DFT results

Mn2FeSe4 [C2/m] by r2SCAN + SOC → Mn orbital moment for magnetization along the b axis 0.022 μB, Fe orbital moment for magnetization along the b axis 0.075 μB, Mn orbital magnetic moment (spin quantization axis along [2 0 −1]) 0.022 μB, Fe orbital magnetic moment (spin quantization axis along [2 0 −1]) 0.087 μB
VMnB3 [Cmcm] by r2SCAN + SOC → m_orb(Mn) for M ∥ c 0.014 μB, Mn orbital moment for magnetization along the a axis 0.016 μB
TiFeZn [I4mm] by r2SCAN + SOC → m_orb(Fe) for M ∥ c 0.055 μB, Ti orbital moment for magnetization along the a axis -0.018 μB, Fe orbital moment for magnetization along the a axis 0.053 μB
KHgRuBr6 [P312] by r2SCAN + SOC → Ru orbital moment for magnetization along [−0.04 0 1] 0.020 μB, Br orbital moment for magnetization along [−0.04 0 1] 0.001 μB, Ru orbital moment for magnetization along [1 0 0.05] 0.157 μB, Br orbital moment for magnetization along [1 0 0.05] 0.004 μB
Sc2Fe3Ru [P6_3/mmc] by r2SCAN + SOC → m_orb(Fe) for M ∥ c 0.046 μB, m_orb(Ru) for M ∥ c 0.022 μB, Fe orbital moment for magnetization along the a axis 0.048 μB
α-PbO2-type MnF2 by r2SCAN + SOC → m_orb(Mn) for M ∥ c 0.002 μB, Mn orbital moment for magnetization along the b axis 0.002 μB
NbCrSi [Pnma] by r2SCAN + SOC → m_orb(Cr) for M ∥ c -0.006 μB, Cr orbital moment for magnetization along the a axis -0.007 μB
MnPd4Sn [C2/m] by r2SCAN + SOC → Mn orbital moment for magnetization along [0.84 1 0.35] 0.015 μB, Mn orbital moment for magnetization along [1 −0.22 0.03] 0.016 μB